Computed values

r2SCAN meta-GGA gives Mg3PtAg2 (space group P-3m1) a mean Bader atomic volume of magnesium of 5.8 Å³, a mean Bader atomic volume of platinum of 32.6 Å³ and a mean Bader atomic volume of silver of 26.2 Å³.
r2SCAN meta-GGA gives CrFe2Pd9 (space group P4/mmm) a magnetic polarization J of 0.37 T and a spin polarization of the density of states at the Fermi level of -58 %.
r2SCAN meta-GGA predicts that Ca3Ag2Al7 (space group R-3m) has a ratio of absorption cross-section to particle volume for a small sphere suspended in water at wavelengths of 400 to 700 nm of 15 μm²/μm³ and a ratio of absorption cross-section to particle volume for a small sphere suspended in water at wavelengths of 700 to 1350 nm of 5.3 μm²/μm³.
r2SCAN meta-GGA predicts that Ni4RhAl5 (space group P4/mmm) has a volume of 12 Å^3/atom.
r2SCAN meta-GGA gives Y3Ir2PtSn3 (space group P-62m) a real part of the dielectric constant at a wavelength of 633 nm of 4.9 and an imaginary dielectric function ε2(633 nm) of 17.
r2SCAN meta-GGA gives VPt12Sn3 (space group P4/mmm) a worst-axis ρ0λ of 45.9 ×10⁻¹⁶ Ω m² and a spin polarization of the current of 20 %.
r2SCAN meta-GGA gives fluorite-type scandium dihydride an unscreened Drude plasma energy of 4.84 eV, an energy of the lowest plasmon mode of 1.39 eV, an interband transition threshold of 1.47 eV, a photon-energy span of the clear window above the plasmon of 0.08 eV, a fraction of incident sunlight absorbed by an opaque specimen of 53 % and a visible light transmittance of a 10 nm film of 42 %.
r2SCAN meta-GGA gives MgZrRh (space group Pnma) an absorptive part ε2 of the interband dielectric function averaged from 800 to 2500 nm of 47.
r2SCAN+rVV10 predicts that In2GeTe6 (space group C2/c) has a shortest Ge–Te distance of 2.59 Å, a shortest In–Te distance of 2.77 Å and a shortest Te–Te bond length of 2.78 Å.
r2SCAN shifted to the HSE06 gap gives K2ThNpO6 (space group Fm-3m) a direct-transition absorption onset at α = 10 × 10⁴ cm⁻¹ of 4.86 eV, a linear absorption coefficient (direct transitions, 589 nm) of 0.00 per μm and a theoretical maximum power conversion efficiency of a 0.5 μm thick solar cell from direct absorption of 0.0 %.
r2SCAN meta-GGA gives CsAl(SeO4)2 (space group C2/m) a volume of 16 Å^3/atom.
r2SCAN+rVV10 gives C4H5N3BrCl (space group P-1) an absolute value of the nuclear quadrupole coupling constant of chlorine of 4.92 MHz and a highest NQR transition frequency for Cl of 2.80 MHz.
r2SCAN meta-GGA gives Sc2Ag3Sn3 (space group Pmmm) a real part of the dielectric constant at a wavelength of 633 nm of -6.8 and an imaginary dielectric function ε2(633 nm) of 25.
r2SCAN meta-GGA predicts that B2 YbAu has an elastic stiffness constant C11 of 104 GPa, an elastic stiffness constant C12 of 59.1 GPa and an elastic stiffness constant C44 of 34.5 GPa.
r2SCAN meta-GGA gives ScTiIrCu (space group F-43m) (remark: metallic, and in good metals electrons carry most of the heat) a B/G of 3.91, a longitudinal sound velocity of 4.79 km s⁻¹, a transverse speed of sound of 2.09 km s⁻¹, an average elastic wave velocity vm of 2.36 km s⁻¹, a characteristic Debye temperature Θ of 281 K and a minimum phonon thermal conductivity of 0.80 W/(m K).
r2SCAN meta-GGA gives Ni6AlAs (space group P4/mmm) a formation enthalpy of -0.3 eV per atom.